DFT results

Formula; Space group; Theory; Remark; Excess enthalpy over a mechanical mixture of Pm3̄n Nb₃Pt and Pm3̄n Nb₃Ir [meV per atom]
Nb₆IrPt; Pm3̄; WC; doubtful: it includes the strain energy of another functional's geometry; -3.266